{"formula": "a layer of atomic H on the Si-terminated hexagonal MoSi2(10-11) surface", "case": "9.8 H atoms/nm²", "xc": "BEEF-vdW on rescaled rev-vdW-DF2 geometries", "remark": "the same calculation in rev-vdW-DF2 missed its lab check on pure metals", "average adsorption energy per H atom with respect to ½ H2(g), negative for exothermic adsorption [eV]": -0.17}